Q: What does ωB97M-V/SMD//B3LYP-D4 give for the first transition state in the aqueous cleavage of the Hf-O bond of Hf(OH)3-OZr(OH)3 (a cluster model of doped or mixed HfO2) by H3PO4 (3 further explicit waters, etchant at 1 mol/L, a path on which the metal first binds the new group; at this point: Hf-O forms)?
A: The Wiberg bond index of the Hf–O bond to the leaving group is 0.53.

Task: estimate the ωB97M-V/SMD//B3LYP-D4 result for the second transition state in the aqueous cleavage of the Hf-O bond of Hf(OH)3-OHf(OH)3 (a cluster model of HfO2) by H3PO4 (1 further explicit water, etchant at 1 mol/L, a path on which the metal first binds the new group; at this point: H transfer).
Answer: Wiberg bond index of the Hf–O bond to the leaving group 0.60, central Hf atomic charge (IAO) 1.84 e and intrinsic atomic orbital (IAO) charge of the departing oxygen -0.83 e